r2SCAN+U gives K2GeVF6 (space group P-1, triclinic) a magnetic moment at the V site of 2.27 Bohr magnetons.
r²SCAN gives ZrPtAg intermetallic (space group I4mm, tetragonal) an ε2 at 0.5 eV excluding the intraband (Drude) term of 0.03, an ε2 at 0.75 eV excluding the intraband (Drude) term of 1.1, an ε2 at 1 eV excluding the intraband (Drude) term of 8.4, an ε2 at 1.25 eV excluding the intraband (Drude) term of 15, an ε2 at 1.5 eV excluding the intraband (Drude) term of 21 and an ε2 at 2 eV excluding the intraband (Drude) term of 20.
r²SCAN predicts that Ba2ZnSn2 intermetallic (space group C2/m, monoclinic) has a nearest-neighbour Zn–Sn distance of 2.82 Å, a nearest-neighbour Ba–Sn distance of 3.50 Å and a nearest-neighbour Ba–Zn distance of 3.50 Å.
r2SCAN+rVV10 predicts that Cs2Ag2GeS4 (space group Fddd, orthorhombic) has a formation energy from the elements of -0.82 eV per atom.
r²SCAN predicts that Sc2MnCo3 intermetallic (space group P6_3/mmc, hexagonal) has a magnetic moment at the Sc site of -0.47 Bohr magnetons, a magnetic moment at the Mn site of 3.15 Bohr magnetons and a magnetic moment at the Co site of 1.74 Bohr magnetons.
r²SCAN predicts that ZrCuGa intermetallic (space group P6_3/mmc, hexagonal) has a mean Bader atomic volume of zirconium of 14.9 Å³, a mean Bader atomic volume of copper of 16.2 Å³ and a mean Bader atomic volume of gallium of 18.3 Å³.
r²SCAN gives Sr2CuSbS5 (space group Cmc2_1, orthorhombic) a magnitude of the Sb quadrupole coupling constant of 116 MHz and a position of the highest-frequency peak in the antimony NQR spectrum of 34.5 MHz.
r²SCAN predicts that AuGaSn3 intermetallic (space group C2/c, monoclinic) has a ρλ along the worst axis of 21.6 ×10⁻¹⁶ Ω m².
r2SCAN with spin–orbit coupling predicts that MgTiIrGa intermetallic (space group F-43m, cubic) has a bandgap (r2SCAN, SOC included) of 1.16 eV.
r²SCAN gives Mg3Rh2Ga3 (space group Cmcm) a ħω_p of 4.18 eV, an rms Fermi velocity ⟨v_F²⟩^(1/2) of 4.99 ×10⁵ m/s, a ρλ of 16.2 ×10⁻¹⁶ Ω m², a lowest plasma frequency ωp of 3.39 eV, a maximum Drude plasma frequency of 5.12 eV and a ρλ product along the best axis of 14.3 ×10⁻¹⁶ Ω m².
r²SCAN predicts that Pd3AgSb8 (space group R-3) has an unscreened plasma energy of the conduction electrons of 3.27 eV, a lowest plasmon energy of 15.69 eV, a quasi-static Q_LSPR (−ε1/ε2) at 633 nm of 0.05, a solar absorptivity of the opaque material of 36 %, a visible transmittance T_vis at a film thickness of 10 nm of 14 % and a width of the energy range where the principal components of Re ε differ in sign of 0.00 eV.
r2SCAN+rVV10 predicts that the lanthanum phosphide LaP (space group P6_3/mmc, hexagonal) has a La-5d N(EF) per eV per La atom of 0.074, a La-4f N(EF) per eV per La atom of 0.011 and a P-3p N(EF) per eV per P atom of 0.043.
r²SCAN gives the lithium silver palladium oxide LiAg3Pd3O8 (space group C2/m, monoclinic) a computed bandgap energy of 0.07 eV.
r²SCAN predicts that HfTi2NiPd3As4 (space group Pm, monoclinic) (remark: metallic, and in good metals electrons carry most of the heat) has a B/G ratio of 2.53, a compressional wave velocity of 4.95 km s⁻¹, a speed of sound (transverse waves) of 2.52 km s⁻¹, an average acoustic velocity of 2.83 km s⁻¹, a θD of 330 K and a glass limit of κ_lat of 0.86 W/(m·K).
r2SCAN+rVV10 gives Sb2SeBr (space group R-3m, rhombohedral) a V/N of 31.2 Å3/atom.
r²SCAN gives the scandium gold aluminum carbide Sc4AuAlC2 (space group P-6m2, hexagonal) a net μ_spin (SOC) of 0.42 μB per formula unit.
r2SCAN+rVV10 predicts that C7H14N2O4 (space group P-1) has an E above hull of 138 meV atom⁻¹, a cohesion energy of 4.44 eV per atom and a mass density of 1.42 g cm⁻³.
HSE06 predicts that the strontium iron niobium oxide Sr2FeNbO6 (space group P2_1/c, monoclinic) has a computed Eg (direct) of 3.54 eV.
r²SCAN gives LiRuIn2 intermetallic (space group Fm-3m, cubic) a nearest-neighbour Li–In distance of 2.80 Å and a nearest-neighbour Ru–In distance of 2.80 Å.
r²SCAN gives the lanthanum magnesium indium germanide LaMgInGe2 (space group P3m1, trigonal) a principal EFG component Vzz at the La site of 1.78 ×10²¹ V/m², an EFG asymmetry parameter η at the La site of 0.00, a magnitude of the La quadrupole coupling constant of 8.89 MHz, a position of the highest-frequency peak in the lanthanum NQR spectrum of 1.90 MHz, a principal EFG component Vzz at the Mg site of 0.61 ×10²¹ V/m² and an EFG asymmetry parameter η at the Mg site of 0.00.
r2SCAN with spin–orbit coupling gives C14H26N4 (space group P-1, triclinic) a spin splitting of the valence band of 0.00 meV, a valence-band spin-splitting coefficient α of 0.00 eV Å, a conduction-band spin splitting Δc of 0.00 meV and a linear spin-splitting coefficient of the conduction band of 0.00 eV Å.
r2SCAN+rVV10 predicts that C12H16K2N12O16Zn (space group C2/m, monoclinic) has a modulus of rigidity of 11.6 GPa, an elastic modulus of 31.3 GPa, a Poisson's coefficient ν of 0.34, a mass density of 2.17 g cm⁻³, a bulk modulus of elasticity of 27.1 GPa and a universal elastic anisotropy (AU) of 9.1.
r2SCAN+rVV10 predicts that Ca2Sn2Bi3 (space group C2/m) has a V/N of 32.3 Å3/atom.
HSE06 gives ErZnAsO (space group P4/nmm, tetragonal) (remark: 4f levels left out) a computed Eg (direct) of 1.76 eV.
HSE06 gives Na2PmYS4 (space group P2/m) (remark: 4f levels left out) a computed Eg (direct) of 3.15 eV.
r²SCAN gives Sc4NiIn3 intermetallic (space group P4/mmm, tetragonal) a single-crystal elastic constant C11 of 123 GPa, a single-crystal elastic constant C12 of 57.6 GPa, a single-crystal elastic constant C13 of 61.3 GPa, a single-crystal elastic constant C33 of 111 GPa, a single-crystal elastic constant C44 of 57.5 GPa and a single-crystal elastic constant C66 of 49.1 GPa.
r²SCAN predicts that Sr3CaAu6Sn4 intermetallic (space group R-3m, rhombohedral) has a single-crystal elastic constant C11 of 104 GPa, a single-crystal elastic constant C12 of 54.2 GPa, a single-crystal elastic constant C13 of 37.6 GPa, a single-crystal elastic constant C33 of 71.4 GPa, a single-crystal elastic constant C44 of 14.0 GPa and a single-crystal elastic constant C14 of 0.4 GPa.
r2SCAN shifted to the HSE06 gap gives the lithium mercury hafnium fluoride Li2HgHfF8 (space group I-4, tetragonal) an ordinary-ray index of refraction at a wavelength of 589 nm of 1.57 and a refractive index along the c axis at 589 nm of 1.59.
r²SCAN gives Ta2W intermetallic (space group P-3m1, trigonal) a formation energy from the elements of -0.06 eV per atom.
r²SCAN predicts that CsTlSiF6 (space group P312) has a V/N of 20.6 Å3/atom.
r²SCAN predicts that the calcium silver zinc germanide CaAgZnGe2 (space group I-4m2, tetragonal) has a D(EF) of 0.19 per eV per atom.
r²SCAN predicts that Fe2Ni2Ga intermetallic (space group R-3m, rhombohedral) has a principal EFG component Vzz at the Fe site of 2.87 ×10²¹ V/m², an EFG asymmetry parameter η at the Fe site of 0.00, a principal EFG component Vzz at the Ni site of -1.67 ×10²¹ V/m², an EFG asymmetry parameter η at the Ni site of 0.01, a magnitude of the Ni quadrupole coupling constant of 6.53 MHz and a position of the highest-frequency peak in the nickel NQR spectrum of 3.26 MHz.